Task: estimate the PBEsol on HSE06 geometries result for the complex formed by a Cu-for-Zn substitution and a N-for-O substitution in wurtzite zinc(II) oxide in P6₃mc, No. 186 (charge +3, spin 1/2, about Cs symmetry, nucleus: Cu with 2 O at 1.81 Å and 1 N at 1.88 Å, part of the defect, 1.88 Å from the atom with the most spin) (remark: transition-metal guests' couplings missed their lab check; may be spin-contaminated; much of the isotropic part may be the PAW potential's error; the orbital term is left out, and may be large).
Answer: isotropic hyperfine coupling constant a_iso for ⁶³Cu -63.3 MHz